Computed values

| Crystal | Symmetry | Case | Method | Remark | Result |
|---|---|---|---|---|---|
| HfZrMnFe | F-43m | - | DFT-r2SCAN | - | Curie point temperature 913 K; T_MFA 1170 K; Weiss temperature θW 1170 K; total magnon bandwidth W_mag 387 meV; spin-wave stiffness coefficient 908 meV Å²; exchange stiffness A 20 pJ/m |
| ZrIrBi | F-43m | - | GW (G₀W₀@r2SCAN) | - | theoretical lowest direct bandgap 0.67 eV; theoretical band-gap energy (incl. SOC) 0.54 eV; theoretical SOC-corrected minimum direct gap 0.54 eV |
| C4H14CdCl4N2 | P2_1/c | p-type transport | r2SCAN+SOC | - | peak relaxation-time-normalized power factor at 900 K 14 ×10¹⁰ W/(m K² s) |
| Sr2CuZn2P3 | P6_3/mmc | electrons in the conduction band | r2SCAN+SOC | The undoped crystal's own electrons and holes change the coefficient by 10 μV/K or more up to 10¹⁹ per cm³ at 600 K and up to 10²⁰ at 900 K, and the second set's often at heavier doping and lower temperature too. Those values, of which some even have their sign reversed, hang on the gap, and on giving electrons and holes the same relaxation time. r2SCAN usually makes a gap too narrow. HSE06 gives these bands a gap of 0.81 eV | largest ratio of power factor to scattering time at 300 K with a thermopower of at least 100 μV/K in magnitude 16 ×10¹⁰ W/(m K² s) |
| MgHfIr4Zn2 | P4/mmm | 193Ir Mössbauer spectrum | DFT-r2SCAN | - | quadrupole splitting ΔEQ of Ir -0.25 mm/s; electric field gradient (EFG) Vzz at iridium nuclei -1.57 ×10²¹ V/m²; electric field gradient asymmetry η at the iridium nucleus 0.27 |
| TlHgAsS3 | Cmce | electrons in the conduction band | r2SCAN+SOC | - | Seebeck coefficient S at T = 600 K and doping concentration 1e+21 cm⁻³ -89 μV/K |
| Mn2Ni9Sn | P4/mmm | - | r2SCAN+SOC | - | magnetocrystalline anisotropy energy per unit volume 0.081 MJ/m³; E_MAE 0.0071 meV per magnetic atom; magnetic anisotropy field HK 0.20 T; magnetic hardness parameter κ 0.32; BH_max limit 129 kJ/m³ |
| Ni contact to Ga2AsSb(001) | - | - | DFT-r2SCAN | - | interfacial energy per unit area (γ_int) 0.58 J/m^2 |